Simulation summary

Formula; Case; Functional; Remark; Log10 of the rate constant of the reaction from the adsorbed state in s⁻¹ (250 °C)
β-Si3N4(0001) slab carrying 6.0 OH and 6.0 NH surface groups per nm²; "reaction [C4H12NSi]* + Ru(tmm)(CO)3 → [C4H12NSi]Ru(tmm)(CO)2* + CO (Ru(tmm)(CO)3 = tricarbonyl(trimethylenemethane)ruthenium) at a full inhibitor layer of bis(dimethylamino)dimethylsilane (bound by SiMe2(NMe2)2 + H* → SiC4H12N* + C2H7N; 2.0 per nm²), less one molecule per cell,, surface cell area 1.50 nm², p = 10 Pa"; transition-state theory on ωB97M-V//r2SCAN+rVV10; "not checked against measurements; an unconfirmed saddle; the slab has a lower form; with estimated vibrations"; -10.2